Crystal; Symmetry; System; Theory; Remark; Surface energy [J/m²]
Hf₅C₄N; I4/m, No. 87; (110) face, film 10.3 angstroms in thickness; PBEsol; -; 3.0
Ba₄CaZn; P4/mmm, No. 123; (110) face, film 8.7 angstroms in thickness; PBEsol; -; 0.4
MgYbGa₄; P6̄m2, No. 187; (112̄0) face, film 10.9 angstroms in thickness; PBEsol; -; 1.1
CoNi₄; C2/m, No. 12; (100) face, film 10.6 angstroms in thickness; PBEsol; -; 2.7
LaYZn2In2; P-3m1; (11-20) surface, 7.0 Å film; r²SCAN; -; 1.2
LiNi₂Si; Fm3̄m, No. 225; (110) face, film 9.7 angstroms in thickness; r²SCAN+rVV10; -; 1.6
Hf₂RhAu₃; P4mm, No. 99; (110) face, film 9.8 angstroms in thickness; TM; doubtful: it includes the strain energy of another functional's geometry; 1.8
Nb₈Co; I4/mmm, No. 139; (100) face, film 19.2 angstroms in thickness; PBEsol; -; 2.8
ScNb₂B₄; Immm, No. 71; (010) face, film 8.4 angstroms in thickness; PET-OMAD-S (machine-learned potential); -; 3.6
Ru₂CoNiAl₄; I4/mmm, No. 139; (100) face, film 10.4 angstroms in thickness; r²SCAN; -; 2.3
SrAg₂Al₂; I4/mmm, No. 139; (100) face, film 4.3 angstroms in thickness; HSE06; doubtful: it includes the strain energy of another functional's geometry; 0.9
PdNiGeSi; Pmc2₁, No. 26; (010) face, film 17.8 angstroms in thickness; r²SCAN; -; 1.7
MgCd₄S₃Se₂; R3m, No. 160; (112̄0) face, film 4.2 angstroms in thickness; r²SCAN+D3(BJ); -; 0.5
ZrCuSi; Pnma, No. 62; (001) face, film 14.4 angstroms in thickness; r²SCAN+SOC; doubtful: it includes the strain energy of another functional's geometry; 2.4
Ga₂Al₃As₅; Cm, No. 8; (010) face, film 4.0 angstroms in thickness; vdW-DF3-opt2; doubtful: it includes the strain energy of another functional's geometry; 0.7
NbAu2Zn3; P4/mmm; (101) surface, 11.1 Å film; WC; doubtful: it includes the strain energy of another functional's geometry; 1.8
Nb₂W₃Mo₄; P3̄m1, No. 164; (101̄0) face, film 7.7 angstroms in thickness; mBEEF; doubtful: it includes the strain energy of another functional's geometry; 3.2
Al2Te3; Cc; (010) surface, 12.7 Å film; SevenNet-l3i5 (machine-learned potential); -; 0.2
ScPd₄Au₅; P1̄, No. 2; (001) face, film 18.2 angstroms in thickness; N12; doubtful: it includes the strain energy of another functional's geometry; 1.3
TiTa₈; I4/mmm, No. 139; (100) face, film 4.9 angstroms in thickness; HSE06; doubtful: it includes the strain energy of another functional's geometry; 2.6
fluorite-type AuGa₂; -; (111) face, film 10.5 angstroms in thickness; PET-MAD-S 1.6 (machine-learned potential); -; 0.8
MgZnS2; P3m1; (11-20) surface, 3.9 Å film; PBEsol; -; 0.5
CuI₂Br; P2₁/m, No. 11; (110) face, film 11.2 angstroms in thickness; HSE06; doubtful: it includes the strain energy of another functional's geometry; 0.2
KOsF6; R-3; (11-20) surface, 7.5 Å film; optPBE-vdW; doubtful: it includes the strain energy of another functional's geometry; 0.2